orthorhombic BaIn2Ga (010) surface [Amm2], 5.0 Å film
functional: r²SCAN+SOC
DOS within ~0.2 eV of EF: 0.561 states/eV per atom

tetragonal InAl4PSb4 (100) surface [I-4], 14.4 Å film
functional: HSE06
calculated min. direct gap: 1.013 eV

Pb4CdTe5 [C2/m]
functional: HISS
calculated electronic band gap: 1.00 eV

HCdOF [Pmn21], (100) surface, 12.1 Å film
functional: HSE06
IP: 7.41 eV

tetragonal ScRhPt2 [P4/mmm]
functional: r²SCAN
DOS within ~0.4 eV of EF: 0.758 states/eV per atom

monoclinic MnPtSe3S [Pm]
functional: r²SCAN+rVV10
formation energy: -0.56 eV/atom

monoclinic Pd4Au3Sn2 (001) surface [C2/m], 8.4 Å film
functional: PBEsol
DOS within ~0.2 eV of EF: 0.472 states/eV per atom

wurtz-kesterite Li2CoSnS4
functional: HSE06
cell length a: 6.383 Å
unit-cell parameter b: 6.740 Å
c-axis length: 10.21 Å

monoclinic Ca3PdZn8 (100) surface [C2/m], 13.1 Å film
functional: HSE06
DOS within ~0.2 eV of EF: 0.341 states/eV per atom

rhombohedral CuAg3Ge4P4S4 [R3m]
functional: PBEsol
calculated electronic band gap: 0.00 eV

monoclinic MgPb3S3Se [Cm]
functional: PBEsol
V/N: 24.4 Å³ per atom

triclinic CoNiPt2 [P-1]
functional: r²SCAN
formation energy: -0.11 eV/atom